Simulation summary

Compound & System & Functional & Sc–O(ligand phosphoryl) bond distance (mean) [angstrom] & Average Sc–O distance to the coordinated water molecules [angstrom] & H-bond count with outer waters (solute as donor) & Total number of HBs accepted from the outer solvating waters \\
\hline
aqueous [Sc(C$_2$H$_5$O$_7$P$_2$)(H$_2$O)$_4$] complex & pentagonal bipyramidal, singlet, ligand bound by 3 phosphoryl O, protonated at alcohol O and phosphoryl O; ligand, in any protonation state: 1-hydroxyethane-1,1-diphosphonate & B3LYP-D4/C-PCM with 12 explicit outer waters & 2.177 & 2.209 & 7 & 8 \\